Calculated properties

We ran HSE06 ΔSCF on r2SCAN geometries on the Ca<sub>Hf</sub>-v<sub>O</sub> complex in m-hafnium oxide (charge -2, on the O site with 3 Hf at 2.04 to 2.14 Å, atom: Ca with 6 O at 2.20 to 2.46 Å, part of the defect) (remark: such values missed their lab check, which had only other elements) and found that its core-level Ca 2p binding-energy shift (relative to Ca on Hf's site at charge -2) is -0.23 eV.